DFT results

Compound	Symmetry	System	Functional	Remark	Result
NaYS₂ (0001) [R3̄m] grown on Zn₃Mo₂O₉ (001) [P2₁/m]	-	-	r2SCAN+rVV10	-	separation work 0.678 J/m^2; shortest distance across the interface 2.20 Å; interfacial dipole energy -2.15 eV
MgO (100) [Fm3̄m] grown on RbYS₂ (0001) [R3̄m]	-	-	r2SCAN+rVV10	-	separation work 0.135 J/m^2; shortest distance across the interface 3.87 Å; interfacial dipole energy 0.115 eV
Ni (110) [Fm3̄m]/Cu₂CdGeTe₄ (110) [I4̄2m] stack	-	-	r2SCAN+rVV10 with HSE06 band edges	this method failed a lab check: a barrier's change between two metals on one substrate	Schottky barrier to the conduction band 0.334 eV; Schottky barrier to the valence band 0.191 eV
RbTbSe₂ (0001) [R3̄m]/ZrO₂ (111) [Fm3̄m]	-	-	r2SCAN+rVV10 with HSE06 band edges	4f levels left out	hole barrier from RbTbSe₂ into ZrO₂ 4.60 eV; electron barrier from ZrO₂ into RbTbSe₂ 2.14 eV
Ba₂PdF₆ (111) [Cmce]/La₂Pd₂O₅ (100) [P4₂/m]	-	-	r2SCAN+rVV10 with HSE06 band edges	-	hole barrier from Ba₂PdF₆ into La₂Pd₂O₅ -1.23 eV; electron barrier from La₂Pd₂O₅ into Ba₂PdF₆ -0.0689 eV
1L-PbI₂ on a TaC (100) electrode	-	-	r2SCAN+rVV10 with HSE06 band edges	this method failed a lab check: a barrier's change between two contacts, against spectra	Schottky barrier to the valence band 3.06 eV
Th2Ge	I4/mcm	-	r2SCAN	-	volumetric mass density 10.61 g cm⁻³; ΔE vs. competing phases -13 meV per atom; E_coh 5.88 eV/atom; DOS at EF 0.60 per eV per atom
ZrCuSiAs	P4/nmm	(110) surface	r2SCAN	-	surface energy σ 1.54 J/m^2